1. ZrNbCu2Si4 (space group No. 99): DFT-r2SCAN resistivity times mean free path along worst axis 98.2 ×10⁻¹⁶ Ω m²
2. PdIn4 (space group P4/mmm): DFT-r2SCAN plasma frequency 7.25 eV, rms Fermi velocity 10.8 ×10⁵ m/s, resistivity times mean free path 10.5 ×10⁻¹⁶ Ω m², lowest plasma frequency 7.07 eV, highest plasma frequency 7.58 eV, resistivity times mean free path along best axis 9.67 ×10⁻¹⁶ Ω m²